DFT results

tungsten at the coincidence interface of iridium (111) with silicon-terminated 3C-SiC(111), solute at the most open of the Ir sites, 0.77 nm² of interface per solute, matching 4:3 surface unit cells, rotated 30°, SiC at 1.9% and 1.9% strain / r²SCAN (remark: not checked against measurements; an idealized interface, with no sites tried inside the SiC) / segregation energy relative to a substitutional site in bulk Ir (negative = favorable segregation): 0.19 eV
Co at the Σ3 (112)[1-10] symmetric tilt grain boundary in fcc Ir, one solute atom per 0.72 nm² / GGA-PBEsol (remark: the same calculation in r2SCAN missed its lab check) / solute segregation energy to the lowest-energy site from a substitutional site in bulk Ir (negative if bound): -0.11 eV
Cu at the Ir/SiO2 coincidence phase boundary, (111) plane of Ir against the O-terminated (0001) plane of α-quartz SiO2, 1 solute per 0.83 nm², 13:4 surface unit cell match, twist angle 13.9°, SiO2 strain -0.4% and -0.4% / RPBE (remark: not checked against measurements; an idealized interface, with no sites tried inside the SiO2; the partner has distorted; may depend strongly on the coverage) / solute segregation energy to the lowest-energy site from a substitutional site in bulk Ir (negative if bound): -0.63 eV
Mn at the Ir(111)/TiN(001) coincidence interface, substitutional at the Ir site under greatest compression, 1.02 nm² per solute, 16:11 supercell matching, rotation 4.3°, in-plane strain in TiN of 3.6% and 0.3% / r²SCAN (remark: not checked against measurements; an idealized interface, with no sites tried inside the TiN) / segregation energy relative to a substitutional site in bulk Ir (negative = favorable segregation): -0.13 eV